Formula & Space group & Case & Functional & Result & observed \\
\hline
CuHgPS4 & Pna21 & - & DFT (r2SCAN) & formation energy -0.28 eV/atom & - \\
monoclinic Bi$_{2}$O$_{6}$S & C2/c & (111) facet & DFT (r2SCAN) & surface energy 0.46 J/m2 & - \\
orthorhombic CrS$_{4}$Ta$_{5}$ & Aem2 & - & DFT (r2SCAN) & shear modulus 67 GPa; Young's modulus 169 GPa & - \\
orthorhombic O$_{3}$RhY & Pnma & - & DFT (r2SCAN) & theoretical band gap 1.20 eV & - \\
behierite (BO$_{4}$Ta) & - & (101) facet & DFT (r2SCAN) & ionization potential 7.48 eV & - \\
monoclinic Cu$_{16}$Gd$_{7}$O$_{32}$Ta & C2 & - & r2SCAN+U & density 7.59 g/cm³; energy above competing phases 28 meV/atom & - \\
orthorhombic B$_{3}$PdSc & Cmcm & - & DFT (r2SCAN) & volume 10.0 Å³/atom & - \\
monoclinic AuCsGa$_{2}$S$_{4}$ & P2/m & (001) facet & r2SCAN+rVV10 & surface energy 0.19 J/m2 & - \\
cubic BaCeO$_{6}$ & Pm$\bar{3}$ & - & DFT (r2SCAN) & shear modulus 75 GPa; Young's modulus 185 GPa & - \\
tetragonal Ag$_{2}$GeMgS$_{4}$ & I$\bar{4}$ & point defect P$_\text{S}$ & r2SCAN, against HSE06's band edges & defect's acceptor level, above the valence-band top 1.34 eV; defect's classical barrier to capture 1.42 eV; peak energy of the acceptor's emission 1.12 eV & - \\
cubic GeO$_{2}$ & Ia$\bar{3}$ & - & DFT (r2SCAN) & formation energy -1.64 eV/atom & GeO2 (phase not stated): formation enthalpy = -539.2 kJ/mol \\
monoclinic Ag$_{7}$AsHgO$_{8}$STe$_{2}$ & P2$_{1}$ & (001) facet & DFT (r2SCAN) & surface energy 0.33 J/m2 & - \\